a-In-Ga-O (cation ratio In:Ga = 3:1), In atom (bonded to 5 O; to 6 O without the defect; 3.49 Å from the defect) at an O vacancy (charge +2; the missing O was bonded to 2 In and 2 Ga; nearest metals Ga at 2.3 Å, In at 2.3 Å, Ga at 2.4 Å, In at 2.6 Å and Ga at 3.4 Å) | LAK on r2SCAN geometries (remark: such values missed their lab check, which had only other elements; a learned potential made the glass; includes a lasting rearrangement of the glass) | quadrupole coupling constant C_Q of ¹¹⁵In 209 MHz